## Ba3Tm2S6 (space group R-3c)
DFT-HSE06 results
formation energy: -2.4 eV atom⁻¹

## monoclinic Eu2CN2Cl2 (space group C2/m)
DFT-r2SCAN results
formation energy: -1.8 eV atom⁻¹

## NaEuOs4P4 (space group Cmmm)
DFT-r2SCAN results
formation energy: -0.6 eV atom⁻¹

## orthorhombic niobium oxide Nb4O5 (space group Cmmm), non-spin-polarized
DFT-r2SCAN results
formation energy: -2.4 eV atom⁻¹

## NaInF4 (space group P21/c)
DFT-r2SCAN results
formation energy: -2.9 eV atom⁻¹

## tetragonal zirconium iron nickel antimonide Zr2FeNiSb2 (space group I-42d)
r2SCAN+rVV10 results
formation energy: -0.7 eV atom⁻¹

## monoclinic calcium ruthenium boride Ca2Ru3B5 (space group C2)
DFT-PBE results
formation energy: -0.4 eV atom⁻¹

## NO2Cl (space group Cmc21)
r2SCAN+D4 results
formation energy: -0.2 eV atom⁻¹

## trigonal Y2KAsTe2 (space group P-3m1)
DFT-PBE results
formation energy: -1.4 eV atom⁻¹

## Ba2PbO (space group I4/mcm)
DFT-PBE results
formation energy: -1.6 eV atom⁻¹

## triclinic BiB2O3F3 (space group P1)
DFT-r2SCAN results
formation energy: -2.5 eV atom⁻¹

## antiperovskite SnLa3N
DFT-r2SCAN results
formation energy: -1.1 eV atom⁻¹